First-principles data

| formula | space group | theory | remark | highest optical phonon frequency at Γ [cm-1] |
|---|---|---|---|---|
| Sc4BBi2 | I4/mmm | SevenNet-l3i5 (machine-learned potential) | without LO-TO splitting | 592 |